Computed values

r2SCAN gives Hf6CoSb2 (P-62m) an average Bader charge of Hf of 0.97 e, an average Bader charge of Co of -2.20 e and an average Bader charge of Sb of -1.82 e.

r2SCAN predicts that YMnNi4 (Cmmm) has an average Bader charge of Y of 1.71 e, an average Bader charge of Mn of 0.35 e and an average Bader charge of Ni of -0.52 e.

r2SCAN predicts that HfNb3C2As2 (P3m1) has an average Bader charge of Hf of 1.80 e, an average Bader charge of Nb of 1.50 e, an average Bader charge of C of -1.95 e and an average Bader charge of As of -1.19 e.

r2SCAN gives SrPt2SnSb (P21/m) an average Bader charge of Sr of 1.45 e, an average Bader charge of Pt of -1.15 e, an average Bader charge of Sn of 0.52 e and an average Bader charge of Sb of 0.35 e.

r2SCAN predicts that the Ba-Sr-Al compound BaSr4Al9 (R-3m) has an average Bader charge of Ba of 1.14 e, an average Bader charge of Sr of 1.23 e and an average Bader charge of Al of -0.67 e.

r2SCAN gives YSc5S6 (yttrium scandium sulfide) (C2/m) an average Bader charge of Y of 1.73 e, an average Bader charge of Sc of 1.62 e and an average Bader charge of S of -1.64 e.

r2SCAN gives Ta4VS8 (P63/mmc) an average Bader charge of Ta of 1.69 e, an average Bader charge of V of 1.44 e and an average Bader charge of S of -1.03 e.

r2SCAN gives Pd3Sn2S2 (palladium tin sulfide) (I213) an average Bader charge of Pd of -0.16 e, an average Bader charge of Sn of 0.80 e and an average Bader charge of S of -0.56 e.